BaCuSiTe3 (Pc) was studied in an optimally tuned hybrid (PBE-based), where its tuned short-range Fock exchange fraction α equals 33.1 % and its spread of the Wannier function used for tuning equals 3.49 Å².
chalcopyrite AgAlSe2 (I-42d) was studied in an optimally tuned hybrid (PBE-based), where its tuned short-range Fock exchange fraction α equals 35.3 % and its spread of the Wannier function used for tuning equals 2.39 Å².
InSbS3 (Pnma) was studied in an optimally tuned hybrid (PBE-based), where its tuned short-range Fock exchange fraction α equals 23.6 % and its spread of the Wannier function used for tuning equals 2.61 Å².
Y2Zr2O7 (Fd-3m) was studied in an optimally tuned hybrid (PBE-based), where its tuned short-range Fock exchange fraction α equals 26.0 % and its spread of the Wannier function used for tuning equals 1.16 Å².